## (0001)-oriented α-Al$_{2}$O$_{3}$ with a hydroxylated surface (15.3 bridging OH sites/nm²), band of the symmetric C-H stretch of CH3 bonded to Si (3 modes per cell) at the reacting site before the step O-SiMe3* + ZnEt2 → O-ZnEt* + SiMe3Et (earlier: SiMe3(NMe2) binds at O-H and loses NMe2 as HNMe2), 1.4 nm² supercell
r2SCAN+rVV10 results
mean bond distance of the stretching bonds: 1.095 Å
Cartesian spring constant between the bonded atoms along the internuclear axis: 29.8 eV/Å²

## otherwise hydrogen-covered silicon (111) face, band of the Si-Si stretch of SiH2 bonded to two Si (mixed with the Si-Si stretch of SiH3 bonded to Si; one mode per cell) at the reacting site after the step Si2H6(g) → Si2H5* + H* (at two neighbouring top atoms (bare Si and bare Si)), 1.2 nm² supercell
r2SCAN+rVV10 results
remark: the product may have lower forms
mean bond distance of the stretching bonds: 2.351 Å
Cartesian spring constant between the bonded atoms along the internuclear axis: 8.3 eV/Å²
contribution of the assigned motion to the band: 49 %

## bare ruthenium (0001) substrate, band of the Al-C stretch of CH3 bonded to Al (one mode per cell) at the reacting site before the step AlMe2* → AlMe* + Me* (earlier: AlMe3 monomer dissociates at its bond to Me), 1.0 nm² supercell
PBEsol results
remark: one Me had left the Al atom beforehand, which the equation doesn't show; other bonds also changed, which the equation doesn't show
mean bond distance of the stretching bonds: 1.956 Å

## α-cristobalite SiO2(101) with 4.9 single silanols per nm², band of the antisymmetric Sn-N stretch of N bonded to two C and Sn (mixed with the skeletal bend at N bonded to two C and Sn; 2 modes per cell) at the reacting site after the step O-SiMe3* + Sn(NMe2)4 → O-Sn(NMe2)3* + SiMe3(NMe2) (earlier: SiMe3(NMe2) binds at O-H and loses NMe2 as HNMe2), 1.6 nm² cell
PBEsol results
remark: the product may have lower forms
mean bond distance of the stretching bonds: 2.050 Å

## β-Si$_{3}$N$_{4}$(0001) with surface densities of 6.0 nm⁻² for NH$_{2}$ and 6.0 nm⁻² for NH, band of the antisymmetric Si-N stretch of N bonded to Hf and three Si (mixed with the Si-N stretch of NH bonded to Hf and Si; the lower in wavenumber of 2 such; one mode per cell) at the reacting site after the step N-Hf(NH2)(NMe2)2* + NH3 → N-Hf(NH2)2(NMe2)* + HNMe2 (earlier: Hf(NMe2)4 binds at N-H and loses NMe2 as HNMe2, then NH3 replaces the grafted group's NMe2 with NH2, releasing HNMe2), 1.5 nm² supercell
rev-vdW-DF2 results
remark: the product may have lower forms
mean bond distance of the stretching bonds: 1.766 Å

## bare Mo(110), band of the symmetric C-H stretch of CH3 bonded to C (one mode per cell) at the reacting site after the step ZnEt2 → ZnEt* + Et*, 1.1 nm² cell
PBEsol results
remark: the product may have lower forms
mean bond distance of the stretching bonds: 1.106 Å

## a-InGaZnO$_{4}$ surface at a coverage of 6.9 OH/nm², band of the O-H stretch of weakly hydrogen-bonded OH bonded to Ga and In (one mode per cell) at the reacting site before the step O-H* + O-SiH3* → (O)2SiH2* + H2 (earlier: SiH3(NiPr2) binds at O-H and loses NiPr2 as HNiPr2), 1.2 nm² supercell
r2SCAN+rVV10 results
remark: one small patch, and a learned potential made the glass
mean bond distance of the stretching bonds: 0.968 Å
Cartesian spring constant between the bonded atoms along the internuclear axis: 46.3 eV/Å²
hydrogen-bond length from H to H: 1.83 Å

## Ir(111), with a quarter layer of O in fcc hollows (2×2), band of the antisymmetric Pt-C stretch of CH3 bonded to Pt (one mode per cell) at the reacting site after the step Pt(MeCp)Me3 → C9H15Pt* + H* (Pt(MeCp)Me3 dissociates at a C-H bond of the ring's methyl), 1.0 nm² cell
PBEsol results
remark: the product may have lower forms
mean bond distance of the stretching bonds: 2.048 Å

## bare rhodium (111) substrate, band of the Al-Cl stretch of Cl bonded to Al and Rh (one mode per cell) at the reacting site after the step AlCl3 → AlCl2* + Cl*, 1.0 nm² supercell
rev-vdW-DF2 results
remark: the product may have lower forms
mean bond distance of the stretching bonds: 2.257 Å

## bare tungsten (110) substrate, band of the C-C stretch of CH bonded to two C and W (mixed with the bend of CH bonded to two C and three W; the lower in wavenumber of 2 such; 2 modes per cell) at the reacting site after the step RuCp2 → Ru(C5H5)* + C5H5*, 1.1 nm² supercell
r2SCAN+rVV10 results
remark: the product may have lower forms
mean bond distance of the stretching bonds: 1.477 Å
Cartesian spring constant between the bonded atoms along the internuclear axis: 19.1 eV/Å²
contribution of the assigned motion to the band: 36 %